First-principles data

With HSE06, we obtain for a sheet of WSSe (two layers, parallel, S over W) (remark: doubtful) an ionization potential of 4.76 eV.